compound & symmetry & method & heat of formation [eV per atom] \\
\hline
Co$_3$CuAl$_2$ & #99 & AM05 & -0.25 \\
AgCuZnSiTeSe3 & P1 & PBEsol & -0.28 \\
CdMg$_3$S$_3$Se & #160 & HSE06 & -1.33 \\
MgZr$_2$Zn & #99 & vdW-DF2 & -0.12 \\